First-principles data

According to PBEsol, PbCdSn2Se4 (Cmmm) has an energy relative to the P2/m order of -13.62 meV/atom.

According to PBEsol, CaPbSn2Te4 (Imma) (Imma order with 62% unlike pairs) has an energy relative to the P2/m order of 1.769 meV/atom.

At the AM05 level, MgCdScN (R3m) (remark: doubtful: it includes the strain energy of another functional's geometry) shows an energy relative to the P2/m order of -176.8 meV/atom.

At the PET-OMat-S (machine-learned potential) level, ZrSnPt2Se8 (C2/m) (remark: doubtful: it includes the strain energy of another functional's geometry) shows an energy relative to the P2/m order of -20.06 meV/atom.

At the MS-B86bl level, ordered GaSe0.5S0.5 (R3m) (R3m order with 33% unlike pairs) (remark: doubtful: it includes the strain energy of another functional's geometry) shows an energy relative to the P2/m order of 4.960 meV/atom.

At the HSE06 level, ScZr2NbC4 (Cmmm) (remark: doubtful: it includes the strain energy of another functional's geometry) shows an energy relative to the P2/m order of -10.56 meV/atom.

According to r2SCAN, ordered Li0.5Na0.5BiTe2 (Imma) (Imma order with 46% unlike pairs) has an energy relative to the P2/m order of 0.377 meV/atom.

According to HSE06, PbSn2HgTe4 (Imma) (Imma order with 62% unlike pairs) (remark: doubtful: it includes the strain energy of another functional's geometry) has an energy relative to the P2/m order of 1.372 meV/atom.

At the GAM level, MgPbSn2Te4 (Imma) (Imma order with 46% unlike pairs) shows an energy relative to the P2/m order of 0.030 meV/atom.

At the PBEsol level, PbSn2HgSe4 (Imma) (Imma order with 62% unlike pairs) shows an energy relative to the P2/m order of 0.437 meV/atom.

According to optB88-vdW, Y4SiGeTe2 (Imma) (Imma order with 46% unlike pairs) (remark: doubtful: it includes the strain energy of another functional's geometry) has an energy relative to the P2/m order of 2.400 meV/atom.

According to r2SCAN, TiPtO4 (P-421m) (remark: doubtful: it includes the strain energy of another functional's geometry) has an energy relative to the P2/m order of 3.043 meV/atom.

At the r²SCAN+D3(BJ) level, InSbSe4 (P1) (remark: doubtful: it includes the strain energy of another functional's geometry) shows an energy relative to the P2/m order of -16.31 meV/atom.

According to r2SCAN, La4GeP2Se (Cmmm) has an energy relative to the P2/m order of 15.40 meV/atom.

According to PET-OMAD-S (machine-learned potential), Y4GeBiSe2 (Cmmm) has an energy relative to the P2/m order of -19.32 meV/atom.

At the HSE06 level, Rb2PbHfSe4 (P-1) (P-1 order) (remark: doubtful: it includes the strain energy of another functional's geometry) shows an energy relative to the P2/m order of -25.66 meV/atom.

According to WC, Sr4PSbICl (P1) (remark: doubtful: it includes the strain energy of another functional's geometry) has an energy relative to the P2/m order of 6.041 meV/atom.

At the PET-OMat-S (machine-learned potential) level, Mg3Y2Lu2Co2 (C2/m) (C2/m order with 42% unlike pairs) shows an energy relative to the P2/m order of -8.066 meV/atom.

According to LDA, LiYI4 (P21/m) (remark: doubtful: it includes the strain energy of another functional's geometry) has an energy relative to the P2/m order of 81.58 meV/atom.

At the r2SCAN level, TiV2CrN4 (Cmmm) (remark: doubtful: it includes the strain energy of another functional's geometry) shows an energy relative to the P2/m order of 58.40 meV/atom.

At the HSE06 level, Y4AsSb2Se (Imma) (Imma order with 46% unlike pairs) (remark: doubtful: it includes the strain energy of another functional's geometry) shows an energy relative to the P2/m order of -0.211 meV/atom.

At the HSEsol level, MnFe2SiGe (Pmma) (remark: doubtful: it includes the strain energy of another functional's geometry) shows an energy relative to the P2/m order of 7.692 meV/atom.

According to B3PW91, Cs2CdPbO4 (P-1) (remark: doubtful: it includes the strain energy of another functional's geometry) has an energy relative to the P2/m order of -4.284 meV/atom.

At the PBEsol level, LaY2ScP4 (Imma) (Imma order with 62% unlike pairs) shows an energy relative to the P2/m order of 11.77 meV/atom.

According to AM05, Nb2V2Pt (Pm) (Pm order with 55% unlike pairs) (remark: doubtful: it includes the strain energy of another functional's geometry) has an energy relative to the P2/m order of 7.527 meV/atom.

At the HSE06 level, SrMgNiPdSi2 (P21/m) (remark: doubtful: it includes the strain energy of another functional's geometry) shows an energy relative to the P2/m order of 0.419 meV/atom.

According to r²SCAN+SOC, ordered Au2Sn0.5Ge0.5Sb (Cmmm) (remark: doubtful: it includes the strain energy of another functional's geometry) has an energy relative to the P2/m order of -3.928 meV/atom.

At the WC level, BaSrCdLaTe4 (Imma) (Imma order with 100% unlike pairs) (remark: doubtful: it includes the strain energy of another functional's geometry) shows an energy relative to the P2/m order of 10.32 meV/atom.

At the HSE06 level, ordered CdHf0.5Zr0.5N2 (Imma) (Imma order with 46% unlike pairs) (remark: doubtful: it includes the strain energy of another functional's geometry) shows an energy relative to the P2/m order of 5.697 meV/atom.